DFT results

SnGeSi4O12 (C222) by r²SCAN (remark: doubtful: the cell and its end members may not have kept one structure) => alloy formation enthalpy from the C222 parent compounds GeSi2O6 and SnSi2O6 4.455 meV atom⁻¹